Computed values

compound & symmetry & case & functional & net moment [μB/atom] \\
\hline
hexagonal Nb2FeGa3(10-10) slab & P63/mmc, hexagonal & t_film = 4.4 Å & DFT-HSE06 & 0.25 \\
tetragonal Fe4Ge(110) slab & I4/m, tetragonal & t_film = 13.1 Å & DFT-PBEsol & 1.75 \\
beta-uranium disilicide(11-20) slab & P6/mmm, hexagonal & t_film = 4.0 Å & DFT (LDA) & 0.64 \\
orthorhombic CoCuInBi(010) slab & Pmc21, orthorhombic & t_film = 5.5 Å & HISS & 0.44 \\